Simulation summary

calcium-doped HfO$_{2}$ in the polar Pca2_1 phase, Ca on 3.12% of cation sites with compensating V_O on 1.56% of O sites, one Hf$_{31}$CaO$_{63}$ quasi-random supercell as a single-domain (111) film, equibiaxial strain of -1%, Voigt axes set with 1 on the long axis and 3 on the polarization vector counted from the fluorite structure by DFT (LDA) (remark: not checked against measurements) => elastic constant C11 433 GPa, elastic constant C22 408 GPa, elastic constant C33 396 GPa, elastic constant C23 142 GPa, elastic constant C13 146 GPa, elastic constant C12 181 GPa
Y–Ti co-doped polar o-phase Hf$_{0.5}$Zr$_{0.5}$O$_{2}$ (Pca2_1) with Y on 6.25% and Ti on 3.12% of cation sites, compensated by vacancies on 1.56% of O sites, zero stress, single Zr$_{15}$Hf$_{14}$Y$_{2}$TiO$_{63}$ SQS, single domain, axis 1 ∥ long axis, axis 3 ∥ P (fluorite reference) by DFT-HSE06 (remark: not checked against measurements) => elastic constant C11 303 GPa, elastic constant C22 385 GPa, elastic constant C33 389 GPa, elastic constant C23 121 GPa, elastic constant C13 84 GPa, elastic constant C12 114 GPa
Li-Hf co-doped wurtzite GaN with 12.5% Li and 25% Hf on the cation sites, zero stress, one Ga$_{30}$Hf$_{12}$Li$_{6}$N$_{48}$ special quasirandom structure (SQS), single-domain by DFT-PBEsol (remark: not checked against measurements) => elastic constant C11 244 GPa, elastic constant C12 116 GPa, elastic constant C13 103 GPa, elastic constant C33 150 GPa, elastic constant C44 72 GPa
Ti-substituted Pca2₁ Hf$_{0.5}$Zr$_{0.5}$O$_{2}$, 6.25% of cation sites, one Hf$_{15}$Zr$_{15}$Ti$_{2}$O$_{64}$ quasi-random supercell as a single-domain (001) film, equibiaxial strain of -3%, Voigt axes set with 1 on the long axis and 3 on the polarization vector counted from the fluorite structure by DFT-r2SCAN (remark: not checked against measurements) => elastic constant C11 474 GPa, elastic constant C22 404 GPa, elastic constant C33 429 GPa, elastic constant C23 162 GPa, elastic constant C13 142 GPa, elastic constant C12 212 GPa
orthorhombic (oIII, Pca2_1) Hf$_{0.5}$Zr$_{0.5}$O$_{2}$ with 1.56% of its oxygen sites left vacant without charge compensation, one Hf$_{16}$Zr$_{16}$O$_{63}$ quasi-random supercell as a single-domain (001) film, equibiaxial strain of 0%, Voigt axes set with 1 on the long axis and 3 on the polarization vector counted from the fluorite structure by DFT (LDA) (remark: not checked against measurements) => elastic constant C11 412 GPa, elastic constant C22 397 GPa, elastic constant C33 367 GPa, elastic constant C23 132 GPa, elastic constant C13 131 GPa, elastic constant C12 170 GPa
wurtzite Al0.75Sc0.25N with La on 16.7% of the cation sites, (0001) film at -1% biaxial strain, one quasi-random Al28Sc12La8N48 cell, single domain by DFT (LDA) (remark: not checked against measurements) => elastic constant C11 217 GPa, elastic constant C12 137 GPa, elastic constant C13 124 GPa, elastic constant C33 221 GPa, elastic constant C44 56 GPa
scandium-doped ZrO$_{2}$ in the polar Pca2_1 phase, Sc on 6.25% of cation sites with compensating V_O on 1.56% of O sites, one Zr$_{30}$Sc$_{2}$O$_{63}$ quasi-random supercell as a single-domain (001) film, equibiaxial strain of +1%, Voigt axes set with 1 on the long axis and 3 on the polarization vector counted from the fluorite structure by r2SCAN+rVV10 (remark: not checked against measurements) => elastic constant C11 317 GPa, elastic constant C22 369 GPa, elastic constant C33 362 GPa, elastic constant C23 117 GPa, elastic constant C13 95 GPa, elastic constant C12 114 GPa
lutetium-doped Hf$_{0.5}$Zr$_{0.5}$O$_{2}$ in the polar Pca2_1 phase, Lu on 6.25% of cation sites with compensating V_O on 1.56% of O sites, one Hf$_{15}$Zr$_{15}$Lu$_{2}$O$_{63}$ quasi-random supercell as a single-domain (111) film, equibiaxial strain of 0%, Voigt axes set with 1 on the long axis and 3 on the polarization vector counted from the fluorite structure by DFT-r2SCAN (remark: not checked against measurements) => elastic constant C11 360 GPa, elastic constant C22 389 GPa, elastic constant C33 389 GPa, elastic constant C23 129 GPa, elastic constant C13 109 GPa, elastic constant C12 142 GPa
Ca-Ge co-doped wurtzite GaN with 25% Ca and 25% Ge on the cation sites, zero stress, one Ga$_{24}$Ca$_{12}$Ge$_{12}$N$_{48}$ special quasirandom structure (SQS), single-domain by DFT-PBEsol (remark: not checked against measurements) => elastic constant C11 223 GPa, elastic constant C12 110 GPa, elastic constant C13 98 GPa, elastic constant C33 227 GPa, elastic constant C44 64 GPa
polar orthorhombic (Pca21) HfO$_{2}$, (111) film, equibiaxial strain +3%, single domain, long axis labelled 1, polarization axis labelled 3 with its sense taken from the fluorite parent by r2SCAN+rVV10 (remark: not checked against measurements) => elastic constant C11 250 GPa, elastic constant C22 382 GPa, elastic constant C33 381 GPa, elastic constant C23 105 GPa, elastic constant C13 53 GPa, elastic constant C12 80 GPa
Mg-Si co-doped wurtzite AlN with 8.33% Mg and 8.33% Si on the cation sites, (0001) film, ε$_{xx}$ = ε$_{yy}$ = -1%, single SQS cell (Al$_{40}$Mg$_{4}$Si$_{4}$N$_{48}$), single ferroelectric domain by r2SCAN+rVV10 (remark: not checked against measurements) => elastic constant C11 411 GPa, elastic constant C12 151 GPa, elastic constant C13 108 GPa, elastic constant C33 391 GPa, elastic constant C44 113 GPa
ZrO$_{2}$:(In,Ta) in the polar Pca2₁ phase, on 12.5% and 12.5% of cation sites respectively, zero stress, single Zr$_{24}$In$_{4}$Ta$_{4}$O$_{64}$ SQS, single domain, axis 1 ∥ long axis, axis 3 ∥ P (fluorite reference) by DFT (LDA) (remark: not checked against measurements) => elastic constant C11 362 GPa, elastic constant C22 379 GPa, elastic constant C33 358 GPa, elastic constant C23 131 GPa, elastic constant C13 112 GPa, elastic constant C12 152 GPa
Mg-Zr co-doped wurtzite AlN with 4.17% Mg and 4.17% Zr on the cation sites, zero stress, one Al$_{44}$Mg$_{2}$Zr$_{2}$N$_{48}$ special quasirandom structure (SQS), single-domain by DFT-HSE06 (remark: not checked against measurements) => elastic constant C11 379 GPa, elastic constant C12 142 GPa, elastic constant C13 115 GPa, elastic constant C33 337 GPa, elastic constant C44 115 GPa
Ti-substituted Pca2₁ ZrO$_{2}$, 6.25% of cation sites, one Zr$_{30}$Ti$_{2}$O$_{64}$ quasi-random supercell as a single-domain (001) film, equibiaxial strain of -1%, Voigt axes set with 1 on the long axis and 3 on the polarization vector counted from the fluorite structure by DFT-r2SCAN (remark: not checked against measurements) => elastic constant C11 345 GPa, elastic constant C22 377 GPa, elastic constant C33 381 GPa, elastic constant C23 122 GPa, elastic constant C13 90 GPa, elastic constant C12 133 GPa
yttrium-doped Hf$_{0.5}$Zr$_{0.5}$O$_{2}$ in the polar Pca2_1 phase, Y on 6.25% of cation sites with compensating V_O on 1.56% of O sites, one Hf$_{15}$Zr$_{15}$Y$_{2}$O$_{63}$ quasi-random supercell as a single-domain (111) film, equibiaxial strain of +1%, Voigt axes set with 1 on the long axis and 3 on the polarization vector counted from the fluorite structure by DFT-PBEsol (remark: not checked against measurements) => elastic constant C11 333 GPa, elastic constant C22 365 GPa, elastic constant C33 363 GPa, elastic constant C23 120 GPa, elastic constant C13 102 GPa, elastic constant C12 130 GPa
wurtzite Al0.75Sc0.25N with Gd on 16.7% of the cation sites, stress-free, one quasi-random Al28Sc12Gd8N48 cell, single domain by r2SCAN+rVV10 (remark: not checked against measurements) => elastic constant C11 257 GPa, elastic constant C12 140 GPa, elastic constant C13 126 GPa, elastic constant C33 203 GPa, elastic constant C44 84 GPa
wurtzite AlN with Gd on 4.17% of the cation sites, stress-free, one quasi-random Al46Gd2N48 cell, single domain by DFT-PBEsol (remark: not checked against measurements) => elastic constant C11 353 GPa, elastic constant C12 134 GPa, elastic constant C13 110 GPa, elastic constant C33 329 GPa, elastic constant C44 103 GPa
wurtzite AlN doped with Si (6.25% of cation sites), charge-compensated by cation vacancies (2.08% of cation sites), (0001) film, ε$_{xx}$ = ε$_{yy}$ = +3%, single SQS cell (Al$_{44}$Si$_{3}$N$_{48}$), single ferroelectric domain by DFT-r2SCAN (remark: not checked against measurements) => elastic constant C11 341 GPa, elastic constant C12 91 GPa, elastic constant C13 99 GPa, elastic constant C33 287 GPa, elastic constant C44 128 GPa
orthorhombic (oIII, Pca2_1) HfO$_{2}$ with 1.56% of its oxygen sites left vacant without charge compensation, fully relaxed (zero stress), Hf$_{32}$O$_{63}$ supercell, single ferroelectric domain, Voigt axes 1 ∥ long lattice vector and 3 ∥ P counted from fluorite by DFT-HSE06 (remark: not checked against measurements) => elastic constant C11 382 GPa, elastic constant C22 417 GPa, elastic constant C33 403 GPa, elastic constant C23 131 GPa, elastic constant C13 108 GPa, elastic constant C12 146 GPa
polar orthorhombic ZrO$_{2}$ (No. 29) with Sr on 6.25% of cation sites, filling adjacent cation planes perpendicular to the b axis one after another, and compensating vacancies on 3.12% of O sites, fully relaxed (zero stress), Zr$_{30}$Sr$_{2}$O$_{62}$ supercell, single ferroelectric domain, Voigt axes 1 ∥ long lattice vector and 3 ∥ P counted from fluorite by DFT-PBEsol (remark: not checked against measurements) => elastic constant C11 314 GPa, elastic constant C22 332 GPa, elastic constant C33 346 GPa, elastic constant C23 118 GPa, elastic constant C13 103 GPa, elastic constant C12 127 GPa
Ga-Lu co-doped wurtzite AlN with 8.33% Ga and 8.33% Lu on the cation sites, zero stress, one Al$_{40}$Ga$_{4}$Lu$_{4}$N$_{48}$ special quasirandom structure (SQS), single-domain by DFT-r2SCAN (remark: not checked against measurements) => elastic constant C11 362 GPa, elastic constant C12 137 GPa, elastic constant C13 112 GPa, elastic constant C33 339 GPa, elastic constant C44 107 GPa
Y–Gd co-doped polar o-phase HfO$_{2}$ (Pca2_1) with Y on 3.12% and Gd on 3.12% of cation sites, compensated by vacancies on 1.56% of O sites, zero stress, single Hf$_{30}$YGdO$_{63}$ SQS, single domain, axis 1 ∥ long axis, axis 3 ∥ P (fluorite reference) by r2SCAN+rVV10 (remark: not checked against measurements) => elastic constant C11 387 GPa, elastic constant C22 394 GPa, elastic constant C33 388 GPa, elastic constant C23 128 GPa, elastic constant C13 117 GPa, elastic constant C12 152 GPa
wurtzite Al$_{0.75}$Sc$_{0.25}$N doped with Si (6.25% of cation sites), charge-compensated by cation vacancies (2.08% of cation sites), (0001) film, ε$_{xx}$ = ε$_{yy}$ = +2%, single SQS cell (Al$_{32}$Sc$_{12}$Si$_{3}$N$_{48}$), single ferroelectric domain by DFT-r2SCAN (remark: not checked against measurements) => elastic constant C11 299 GPa, elastic constant C12 122 GPa, elastic constant C13 113 GPa, elastic constant C33 198 GPa, elastic constant C44 112 GPa
Y–Ce co-doped polar o-phase Hf$_{0.5}$Zr$_{0.5}$O$_{2}$ (Pca2_1) with Y on 6.25% and Ce on 3.12% of cation sites, compensated by vacancies on 1.56% of O sites, zero stress, single Zr$_{15}$Hf$_{14}$Y$_{2}$CeO$_{63}$ SQS, single domain, axis 1 ∥ long axis, axis 3 ∥ P (fluorite reference) by DFT-HSE06 (remark: not checked against measurements) => elastic constant C11 344 GPa, elastic constant C22 393 GPa, elastic constant C33 392 GPa, elastic constant C23 129 GPa, elastic constant C13 106 GPa, elastic constant C12 135 GPa
La–Ge co-doped polar o-phase ZrO$_{2}$ (Pca2_1) with La on 12.5% and Ge on 6.25% of cation sites, compensated by vacancies on 3.12% of O sites, zero stress, single Zr$_{26}$La$_{4}$Ge$_{2}$O$_{62}$ SQS, single domain, axis 1 ∥ long axis, axis 3 ∥ P (fluorite reference) by DFT-PBEsol (remark: not checked against measurements; the polar phase is strongly distorted; a more distorted form of the stress-free polar phase is lower) => elastic constant C11 210 GPa, elastic constant C22 313 GPa, elastic constant C33 311 GPa, elastic constant C23 111 GPa, elastic constant C13 71 GPa, elastic constant C12 95 GPa
Ca-Ti co-doped wurtzite GaN with 25% Ca and 25% Ti on the cation sites, zero stress, one Ga$_{24}$Ca$_{12}$Ti$_{12}$N$_{48}$ special quasirandom structure (SQS), single-domain by r2SCAN+rVV10 (remark: not checked against measurements) => elastic constant C11 229 GPa, elastic constant C12 126 GPa, elastic constant C13 112 GPa, elastic constant C33 193 GPa, elastic constant C44 64 GPa
HfO$_{2}$:(Si,Ce) in the polar Pca2₁ phase, on 6.25% and 6.25% of cation sites respectively, zero stress, single Hf$_{28}$Si$_{2}$Ce$_{2}$O$_{64}$ SQS, single domain, axis 1 ∥ long axis, axis 3 ∥ P (fluorite reference) by DFT (LDA) (remark: not checked against measurements) => elastic constant C11 337 GPa, elastic constant C22 353 GPa, elastic constant C33 355 GPa, elastic constant C23 119 GPa, elastic constant C13 116 GPa, elastic constant C12 131 GPa
wurtzite GaN with 8.33% B on the cation sublattice, (0001) film, ε$_{xx}$ = ε$_{yy}$ = +2%, single SQS cell (Ga$_{44}$B$_{4}$N$_{48}$), single ferroelectric domain by r2SCAN+rVV10 (remark: not checked against measurements) => elastic constant C11 344 GPa, elastic constant C12 108 GPa, elastic constant C13 95 GPa, elastic constant C33 381 GPa, elastic constant C44 106 GPa
polar orthorhombic (Pca21) HfO2 with Sc on 6.25% of the cation sites and compensating vacancies on 1.56% of the O sites, (001) film at -3% biaxial strain, one quasi-random Hf30Sc2O63 cell, single domain, axis 1 the long one and 3 along the polarization as counted from fluorite by DFT-r2SCAN (remark: not checked against measurements) => elastic constant C11 478 GPa, elastic constant C22 417 GPa, elastic constant C33 452 GPa, elastic constant C23 166 GPa, elastic constant C13 150 GPa, elastic constant C12 220 GPa
Ce-substituted Pca2₁ HfO$_{2}$, 6.25% of cation sites, one Hf$_{30}$Ce$_{2}$O$_{64}$ quasi-random supercell as a single-domain (001) film, equibiaxial strain of +1%, Voigt axes set with 1 on the long axis and 3 on the polarization vector counted from the fluorite structure by DFT-PBEsol (remark: not checked against measurements) => elastic constant C11 328 GPa, elastic constant C22 379 GPa, elastic constant C33 363 GPa, elastic constant C23 123 GPa, elastic constant C13 101 GPa, elastic constant C12 123 GPa
polar orthorhombic (Pca21) Hf0.5Zr0.5O2 with Er on 6.25% of the cation sites and compensating vacancies on 1.56% of the O sites, (001) film at +2% biaxial strain, one quasi-random Hf15Zr15Er2O63 cell, single domain, axis 1 the long one and 3 along the polarization as counted from fluorite by DFT-PBEsol (remark: not checked against measurements) => elastic constant C11 255 GPa, elastic constant C22 345 GPa, elastic constant C33 334 GPa, elastic constant C23 107 GPa, elastic constant C13 79 GPa, elastic constant C12 83 GPa
polar orthorhombic (Pca21) HfO2 with Sc on 3.12% of the cation sites and Nb on 3.12% of the cation sites, stress-free, one quasi-random Hf30ScNbO64 cell, single domain, axis 1 the long one and 3 along the polarization as counted from fluorite by DFT (LDA) (remark: not checked against measurements) => elastic constant C11 427 GPa, elastic constant C22 416 GPa, elastic constant C33 400 GPa, elastic constant C23 139 GPa, elastic constant C13 133 GPa, elastic constant C12 171 GPa